DFT results

According to r²SCAN, Sr$_{2}$Pt$_{3}$ZnSi$_{4}$ (P$\bar{4}$m2) (remark: metallic, and in good metals electrons carry most of the heat) has a bulk over shear modulus of 2.32, a longitudinal sound speed of 4.66 km/s, a transverse sound speed of 2.44 km/s, a mean sound speed of 2.73 km/s, a Debye temperature of 308 K and a minimum lattice thermal conductivity of 0.76 W/(m K).
According to r²SCAN, Hf2ON2 (P1) has a bulk over shear modulus of 2.07, a longitudinal sound speed of 5.95 km/s, a transverse sound speed of 3.22 km/s, a mean sound speed of 3.60 km/s, a Debye temperature of 459 K and a minimum lattice thermal conductivity of 1.3 W/(m K).
According to r²SCAN, Ca$_{2}$RhCuGa (Imm2) (remark: metallic, and in good metals electrons carry most of the heat) has a bulk over shear modulus of 2.17, a longitudinal sound speed of 4.56 km/s, a transverse sound speed of 2.44 km/s, a mean sound speed of 2.72 km/s, a Debye temperature of 296 K and a minimum lattice thermal conductivity of 0.70 W/(m K).
At the r²SCAN level, wurtzstannite Cu$_{2}$CdGeS$_{4}$ shows a bulk over shear modulus of 2.58, a longitudinal sound speed of 5.00 km/s, a transverse sound speed of 2.53 km/s, a mean sound speed of 2.84 km/s, a Debye temperature of 312 K and a minimum lattice thermal conductivity of 0.77 W/(m K).
According to r²SCAN, KEuSiS$_{4}$ (P2$_{1}$) has a bulk over shear modulus of 1.68, a longitudinal sound speed of 3.59 km/s, a transverse sound speed of 2.07 km/s, a mean sound speed of 2.30 km/s, a Debye temperature of 231 K and a minimum lattice thermal conductivity of 0.49 W/(m K).
According to r2SCAN+rVV10, C27H34N6RuSi3 (R3) has a bulk over shear modulus of 2.45, a longitudinal sound speed of 3.13 km/s, a transverse sound speed of 1.61 km/s, a mean sound speed of 1.81 km/s, a Debye temperature of 248 K and a minimum lattice thermal conductivity of 0.76 W/(m K).
At the r²SCAN level, Rh$_{2}$MoO$_{6}$ (P4$_{2}$/mnm) shows a bulk over shear modulus of 3.69, a longitudinal sound speed of 7.07 km/s, a transverse sound speed of 3.15 km/s, a mean sound speed of 3.56 km/s, a Debye temperature of 481 K and a minimum lattice thermal conductivity of 1.5 W/(m K).
At the r²SCAN level, TiCuGaGe (P4/nmm) (remark: metallic, and in good metals electrons carry most of the heat) shows a bulk over shear modulus of 1.68, a longitudinal sound speed of 5.57 km/s, a transverse sound speed of 3.21 km/s, a mean sound speed of 3.56 km/s, a Debye temperature of 433 K and a minimum lattice thermal conductivity of 1.1 W/(m K).